At the LDA level, a neutral S-on-W antisite (next to 6 S) in WSSe (P-6m2) (24-atom cell, from the pure elements) (remark: doubtful: it includes the strain energy of another functional's geometry) shows a formation energy of 5.03 eV.
According to PBEsol, a (101̄1) slab of 3R-CaSi₂ (R3̄m) (film thickness 12.9 Å) has a mean distance to the nearest neighbour of 2.582 Å, a distance between the film's outermost nuclei of 10.60 Å and a shortest distance between two atoms of 2.354 Å.